Relaxed structures from a DFT study of W (Pm-3n); A15 structure, in shear on (001) along [110]

They can include metastable forms, forms that only their symmetry keeps from distorting, and reference structures, such as a clean host or a free molecule. Many lattices were held, and may come from another functional.

The crystal (W), relaxed in r2SCAN with its shear strain held at 1.4% and its other strains free:
{"group": "C2/c", "cell": {"a": 7.143, "b": 7.143, "c": 5.051, "beta": 90.8}, "sites": [["W", "4c", 0.25, 0.25, 0], ["W", "4e", 0, 0.4998, 0.75], ["W", "8f", 0.125, 0.125, 0.5002]]}

The crystal (W), relaxed in r2SCAN with its shear strain held at 3.5% and its other strains free:
{"group": "C2/c", "cell": {"a": 7.143, "b": 7.143, "c": 5.055, "beta": 92.0}, "sites": [["W", "4c", 0.25, 0.25, 0], ["W", "4e", 0, 0.4994, 0.75], ["W", "8f", 0.125, 0.125, 0.5005]]}

The crystal (W), relaxed in r2SCAN with its shear strain held at 7% and its other strains free:
{"group": "C2/c", "cell": {"a": 7.142, "b": 7.146, "c": 5.068, "beta": 94.0}, "sites": [["W", "4c", 0.25, 0.25, 0], ["W", "4e", 0, 0.4989, 0.75], ["W", "8f", 0.1249, 0.1251, 0.5008]]}

The crystal (W), relaxed in r2SCAN with its shear strain held at 10.5% and its other strains free:
{"group": "C2/c", "cell": {"a": 7.141, "b": 7.15, "c": 5.09, "beta": 95.98}, "sites": [["W", "4c", 0.25, 0.25, 0], ["W", "4e", 0, 0.4985, 0.75], ["W", "8f", 0.1248, 0.1252, 0.5009]]}

The crystal (W), relaxed in r2SCAN with its shear strain held at 14% and its other strains free:
{"group": "C2/c", "cell": {"a": 7.137, "b": 7.158, "c": 5.119, "beta": 97.94}, "sites": [["W", "4d", 0.25, 0.25, 0.5], ["W", "4e", 0, 0.4987, 0.25], ["W", "8f", 0.1246, 0.1253, 0.0004]]}

The crystal (W), relaxed in r2SCAN with its shear strain held at 17.5% and its other strains free:
{"group": "C2/c", "cell": {"a": 7.13, "b": 7.171, "c": 5.156, "beta": 99.87}, "sites": [["W", "4d", 0.25, 0.25, 0.5], ["W", "4e", 0, 0.499, 0.25], ["W", "8f", 0.1245, 0.1255, 0.9998]]}

The crystal (W), relaxed in r2SCAN with its shear strain held at 21% and its other strains free:
{"group": "C2/c", "cell": {"a": 7.116, "b": 7.192, "c": 5.201, "beta": 101.77}, "sites": [["W", "4d", 0.25, 0.25, 0.5], ["W", "4e", 0, 0.4993, 0.25], ["W", "8f", 0.1243, 0.1256, 0.9988]]}

The crystal (W), relaxed in r2SCAN with its shear strain held at 24.5% and its other strains free:
{"group": "C2/c", "cell": {"a": 7.094, "b": 7.224, "c": 5.251, "beta": 103.63}, "sites": [["W", "4d", 0.25, 0.25, 0.5], ["W", "4e", 0, 0.4993, 0.25], ["W", "8f", 0.1243, 0.1258, 0.9975]]}

The crystal (W), relaxed in r2SCAN with its shear strain held at 28% and its other strains free:
{"group": "C2/c", "cell": {"a": 7.093, "b": 7.241, "c": 5.304, "beta": 105.46}, "sites": [["W", "4c", 0.25, 0.25, 0], ["W", "4e", 0, 0.4997, 0.75], ["W", "8f", 0.1253, 0.1256, 0.4946]]}

The crystal (W), relaxed in r2SCAN with its shear strain held at 31.5% and its other strains free:
{"group": "C2/c", "cell": {"a": 7.105, "b": 7.245, "c": 5.366, "beta": 107.25}, "sites": [["W", "4d", 0.25, 0.25, 0.5], ["W", "4e", 0, 0.4996, 0.75], ["W", "8f", 0.1267, 0.1248, 0.9905]]}

The crystal (W), relaxed in r2SCAN with its shear strain held at 35% and its other strains free:
{"group": "C2/c", "cell": {"a": 7.115, "b": 7.267, "c": 5.426, "beta": 109.01}, "sites": [["W", "4c", 0.25, 0.25, 0], ["W", "4e", 0, 0.4986, 0.25], ["W", "8f", 0.1275, 0.1243, 0.4884]]}

The crystal (W), relaxed in r2SCAN with its shear strain held at 29.75% and its other strains free:
{"group": "C2/c", "cell": {"a": 7.099, "b": 7.242, "c": 5.335, "beta": 106.36}, "sites": [["W", "4d", 0.25, 0.25, 0.5], ["W", "4e", 0, 0.5, 0.25], ["W", "8f", 0.126, 0.1251, 0.9924]]}

The crystal (W), relaxed in r2SCAN with its shear strain held at 38.5% and its other strains free:
{"group": "C2/c", "cell": {"a": 7.115, "b": 7.309, "c": 5.489, "beta": 110.75}, "sites": [["W", "4d", 0.25, 0.25, 0.5], ["W", "4e", 0, 0.4977, 0.75], ["W", "8f", 0.1274, 0.1252, 0.9891]]}

The crystal (W), relaxed in r2SCAN with its shear strain held at 45.5% and its other strains free:
{"group": "C2/c", "cell": {"a": 7.067, "b": 7.467, "c": 5.62, "beta": 114.14}, "sites": [["W", "4d", 0.25, 0.25, 0.5], ["W", "4e", 0, 0.0062, 0.75], ["W", "8f", 0.1202, 0.3671, 0.0005]]}

The crystal (W), relaxed in r2SCAN with its shear strain held at 43.75% and its other strains free:
{"group": "C2/c", "cell": {"a": 7.083, "b": 7.425, "c": 5.582, "beta": 113.32}, "sites": [["W", "4d", 0.25, 0.25, 0.5], ["W", "4e", 0, 0.0049, 0.75], ["W", "8f", 0.1224, 0.369, 0.9971]]}

The crystal (W), relaxed in r2SCAN with its shear strain held at 42% and its other strains free:
{"group": "C2/c", "cell": {"a": 7.101, "b": 7.378, "c": 5.55, "beta": 112.47}, "sites": [["W", "4c", 0.25, 0.25, 0], ["W", "4e", 0, 0.4961, 0.25], ["W", "8f", 0.1247, 0.1284, 0.4934]]}

The crystal (W), relaxed in PBEsol with its shear strain held at 1.4% and its other strains free:
{"group": "C2/c", "cell": {"a": 7.116, "b": 7.116, "c": 5.032, "beta": 90.8}, "sites": [["W", "4c", 0.25, 0.25, 0], ["W", "4e", 0, 0.4999, 0.75], ["W", "8f", 0.125, 0.125, 0.5001]]}

The crystal (W), relaxed in PBEsol with its shear strain held at 3.5% and its other strains free:
{"group": "C2/c", "cell": {"a": 7.116, "b": 7.116, "c": 5.036, "beta": 92.0}, "sites": [["W", "4c", 0.25, 0.25, 0], ["W", "4e", 0, 0.4997, 0.75], ["W", "8f", 0.125, 0.125, 0.5002]]}

The crystal (W), relaxed in PBEsol with its shear strain held at 7% and its other strains free:
{"group": "C2/c", "cell": {"a": 7.116, "b": 7.118, "c": 5.049, "beta": 94.0}, "sites": [["W", "4d", 0.25, 0.25, 0.5], ["W", "4e", 0, 0.4995, 0.25], ["W", "8f", 0.1249, 0.1251, 0.0003]]}

The crystal (W), relaxed in PBEsol with its shear strain held at 10.5% and its other strains free:
{"group": "C2/c", "cell": {"a": 7.112, "b": 7.124, "c": 5.069, "beta": 95.98}, "sites": [["W", "4d", 0.25, 0.25, 0.5], ["W", "4e", 0, 0.4994, 0.25], ["W", "8f", 0.1248, 0.1252, 0]]}

The crystal (W), relaxed in PBEsol with its shear strain held at 14% and its other strains free:
{"group": "C2/c", "cell": {"a": 7.108, "b": 7.131, "c": 5.098, "beta": 97.94}, "sites": [["W", "4c", 0.25, 0.25, 0], ["W", "4e", 0, 0.4996, 0.75], ["W", "8f", 0.1247, 0.1253, 0.4995]]}

The crystal (W), relaxed in PBEsol with its shear strain held at 17.5% and its other strains free:
{"group": "C2/c", "cell": {"a": 7.1, "b": 7.143, "c": 5.135, "beta": 99.87}, "sites": [["W", "4d", 0.25, 0.25, 0.5], ["W", "4e", 0, 0.4999, 0.25], ["W", "8f", 0.1245, 0.1254, 0.9985]]}

The crystal (W), relaxed in PBEsol with its shear strain held at 21% and its other strains free:
{"group": "C2/c", "cell": {"a": 7.089, "b": 7.159, "c": 5.179, "beta": 101.77}, "sites": [["W", "4d", 0.25, 0.25, 0.5], ["W", "4e", 0, 0.4998, 0.75], ["W", "8f", 0.1243, 0.1255, 0.9972]]}

The crystal (W), relaxed in PBEsol with its shear strain held at 24.5% and its other strains free:
{"group": "C2/c", "cell": {"a": 7.081, "b": 7.176, "c": 5.228, "beta": 103.64}, "sites": [["W", "4c", 0.25, 0.25, 0], ["W", "4e", 0, 0.4999, 0.25], ["W", "8f", 0.125, 0.1252, 0.4948]]}

The crystal (W), relaxed in PBEsol with its shear strain held at 28% and its other strains free:
{"group": "C2/c", "cell": {"a": 7.088, "b": 7.179, "c": 5.285, "beta": 105.46}, "sites": [["W", "4d", 0.25, 0.25, 0.5], ["W", "4e", 0, 0.4997, 0.75], ["W", "8f", 0.1263, 0.1241, 0.9909]]}

The crystal (W), relaxed in PBEsol with its shear strain held at 31.5% and its other strains free:
{"group": "C2/c", "cell": {"a": 7.1, "b": 7.183, "c": 5.346, "beta": 107.25}, "sites": [["W", "4c", 0.25, 0.25, 0], ["W", "4e", 0, 0.4986, 0.25], ["W", "8f", 0.1276, 0.1228, 0.4871]]}

The crystal (W), relaxed in PBEsol with its shear strain held at 35% and its other strains free:
{"group": "C2/c", "cell": {"a": 7.109, "b": 7.209, "c": 5.404, "beta": 109.02}, "sites": [["W", "4c", 0.25, 0.25, 0], ["W", "4e", 0, 0.4974, 0.25], ["W", "8f", 0.1281, 0.1229, 0.4868]]}

The crystal (W), relaxed in PBEsol with its shear strain held at 38.5% and its other strains free:
{"group": "C2/c", "cell": {"a": 7.108, "b": 7.256, "c": 5.462, "beta": 110.77}, "sites": [["W", "4c", 0.25, 0.25, 0], ["W", "4e", 0, 0.4961, 0.25], ["W", "8f", 0.1277, 0.1243, 0.4885]]}

The crystal (W), relaxed in PBEsol with its shear strain held at 45.5% and its other strains free:
{"group": "C2/c", "cell": {"a": 7.097, "b": 7.36, "c": 5.596, "beta": 114.15}, "sites": [["W", "4c", 0.25, 0.25, 0], ["W", "4e", 0, 0.0083, 0.25], ["W", "8f", 0.1198, 0.3677, 0.4997]]}

The crystal (W), relaxed in PBEsol with its shear strain held at 43.75% and its other strains free:
{"group": "C2/c", "cell": {"a": 7.098, "b": 7.341, "c": 5.557, "beta": 113.34}, "sites": [["W", "4d", 0.25, 0.25, 0.5], ["W", "4e", 0, 0.0065, 0.75], ["W", "8f", 0.1224, 0.3697, 0.9966]]}

The crystal (W), relaxed in PBEsol with its shear strain held at 42% and its other strains free:
{"group": "C2/c", "cell": {"a": 7.105, "b": 7.308, "c": 5.524, "beta": 112.49}, "sites": [["W", "4d", 0.25, 0.25, 0.5], ["W", "4e", 0, 0.4944, 0.75], ["W", "8f", 0.1247, 0.1278, 0.9932]]}

The crystal (W), relaxed in RPBE with its shear strain held at 1.4% and its other strains free:
{"group": "C2/c", "cell": {"a": 7.21, "b": 7.21, "c": 5.099, "beta": 90.8}, "sites": [["W", "4d", 0.25, 0.25, 0.5], ["W", "4e", 0, 0.4998, 0.25], ["W", "8f", 0.125, 0.125, 0.0002]]}

The crystal (W), relaxed in RPBE with its shear strain held at 3.5% and its other strains free:
{"group": "C2/c", "cell": {"a": 7.21, "b": 7.21, "c": 5.103, "beta": 92.0}, "sites": [["W", "4d", 0.25, 0.25, 0.5], ["W", "4e", 0, 0.4996, 0.25], ["W", "8f", 0.125, 0.125, 0.0004]]}

The crystal (W), relaxed in RPBE with its shear strain held at 7% and its other strains free:
{"group": "C2/c", "cell": {"a": 7.21, "b": 7.212, "c": 5.116, "beta": 94.0}, "sites": [["W", "4d", 0.25, 0.25, 0.5], ["W", "4e", 0, 0.4993, 0.25], ["W", "8f", 0.1249, 0.1251, 0.0006]]}

The crystal (W), relaxed in RPBE with its shear strain held at 10.5% and its other strains free:
{"group": "C2/c", "cell": {"a": 7.209, "b": 7.216, "c": 5.137, "beta": 95.98}, "sites": [["W", "4d", 0.25, 0.25, 0.5], ["W", "4e", 0, 0.4991, 0.25], ["W", "8f", 0.1248, 0.1252, 0.0004]]}

The crystal (W), relaxed in RPBE with its shear strain held at 14% and its other strains free:
{"group": "C2/c", "cell": {"a": 7.207, "b": 7.222, "c": 5.168, "beta": 97.94}, "sites": [["W", "4d", 0.25, 0.25, 0.5], ["W", "4e", 0, 0.4992, 0.25], ["W", "8f", 0.1246, 0.1253, 0.9999]]}

The crystal (W), relaxed in RPBE with its shear strain held at 17.5% and its other strains free:
{"group": "C2/c", "cell": {"a": 7.201, "b": 7.233, "c": 5.206, "beta": 99.87}, "sites": [["W", "4d", 0.25, 0.25, 0.5], ["W", "4e", 0, 0.4995, 0.25], ["W", "8f", 0.1245, 0.1254, 0.9991]]}

The crystal (W), relaxed in RPBE with its shear strain held at 21% and its other strains free:
{"group": "C2/c", "cell": {"a": 7.192, "b": 7.25, "c": 5.252, "beta": 101.76}, "sites": [["W", "4d", 0.25, 0.25, 0.5], ["W", "4e", 0, 0.4999, 0.25], ["W", "8f", 0.1243, 0.1255, 0.9979]]}

The crystal (W), relaxed in RPBE with its shear strain held at 24.5% and its other strains free:
{"group": "C2/c", "cell": {"a": 7.18, "b": 7.272, "c": 5.302, "beta": 103.63}, "sites": [["W", "4d", 0.25, 0.25, 0.5], ["W", "4e", 0, 0.4998, 0.25], ["W", "8f", 0.1248, 0.1254, 0.9957]]}

The crystal (W), relaxed in RPBE with its shear strain held at 28% and its other strains free:
{"group": "C2/c", "cell": {"a": 7.186, "b": 7.278, "c": 5.36, "beta": 105.45}, "sites": [["W", "4d", 0.25, 0.25, 0.5], ["W", "4e", 0, 0.4998, 0.75], ["W", "8f", 0.1262, 0.1244, 0.9915]]}

The crystal (W), relaxed in RPBE with its shear strain held at 31.5% and its other strains free:
{"group": "C2/c", "cell": {"a": 7.2, "b": 7.281, "c": 5.424, "beta": 107.22}, "sites": [["W", "4d", 0.25, 0.25, 0.5], ["W", "4e", 0, 0.4989, 0.75], ["W", "8f", 0.1275, 0.1232, 0.9875]]}

The crystal (W), relaxed in RPBE with its shear strain held at 35% and its other strains free:
{"group": "C2/c", "cell": {"a": 7.21, "b": 7.305, "c": 5.485, "beta": 108.98}, "sites": [["W", "4d", 0.25, 0.25, 0.5], ["W", "4e", 0, 0.4977, 0.75], ["W", "8f", 0.1282, 0.1228, 0.9866]]}

The crystal (W), relaxed in RPBE with its shear strain held at 38.5% and its other strains free:
{"group": "C2/c", "cell": {"a": 7.207, "b": 7.353, "c": 5.546, "beta": 110.73}, "sites": [["W", "4d", 0.25, 0.25, 0.5], ["W", "4e", 0, 0.4967, 0.75], ["W", "8f", 0.1279, 0.1239, 0.9878]]}

The crystal (W), relaxed in RPBE with its shear strain held at 45.5% and its other strains free:
{"group": "C2/c", "cell": {"a": 7.192, "b": 7.473, "c": 5.678, "beta": 114.11}, "sites": [["W", "4d", 0.25, 0.25, 0.5], ["W", "4e", 0, 0.0077, 0.75], ["W", "8f", 0.1207, 0.3681, 0.9992]]}

The crystal (W), relaxed in RPBE with its shear strain held at 43.75% and its other strains free:
{"group": "C2/c", "cell": {"a": 7.205, "b": 7.437, "c": 5.64, "beta": 113.29}, "sites": [["W", "4d", 0.25, 0.25, 0.5], ["W", "4e", 0, 0.006, 0.75], ["W", "8f", 0.1235, 0.3706, 0.995]]}

The crystal (W), relaxed in RPBE with its shear strain held at 42% and its other strains free:
{"group": "C2/c", "cell": {"a": 7.21, "b": 7.403, "c": 5.609, "beta": 112.44}, "sites": [["W", "4d", 0.25, 0.25, 0.5], ["W", "4e", 0, 0.495, 0.75], ["W", "8f", 0.1255, 0.1271, 0.9918]]}
